{"formula": "c-elemental silicon", "case": "Ti interstitial, charge +2, spin 1, about C3v symmetry, nucleus: Si with 4 Si at 2.34 to 2.42 Å and 1 Ti at 2.51 Å, 2.51 Å from the atom with the most spin", "xc": "HSE", "remark": "the isotropic part lacks core polarization", "smallest-magnitude principal value of the ²⁹Si hyperfine tensor [MHz]": 4.23, "middle principal silicon-29 HFC value by magnitude [MHz]": 4.23, "silicon-29 hyperfine interaction along the principal axis of strongest coupling [MHz]": 5.55}
{"formula": "4H-carborundum", "case": "substitutional Fe on the Si site, 4H polytype, charge -2, spin 2, on the hexagonal site of Si, about Cs symmetry, nucleus: Si with 4 C at 1.82 to 1.91 Å, 3.07 Å from the atom with the most spin, mean of 2 alike, the lower in isotropic coupling's size of 2 such", "xc": "HSE", "remark": "sensitive to the k-mesh; the isotropic part lacks core polarization", "smallest-magnitude principal value of the ²⁹Si hyperfine tensor [MHz]": -2.03, "middle principal silicon-29 HFC value by magnitude [MHz]": -2.34, "silicon-29 hyperfine interaction along the principal axis of strongest coupling [MHz]": -3.59}